{"compound": "BeCN2", "space_group": "P63cm", "method": "r2SCAN+rVV10", "total magnetic moment per atom [Bohr magnetons per atom]": 0.00}